DFT results

AgCrMnS₄ (#74), T/K = 300
functional: r²SCAN
median mean free path of heat carriers: 60 nm
median v_g of heat-carrying phonons: 2.3 km s⁻¹
median phonon scattering time for heat-carrying modes: 24 ps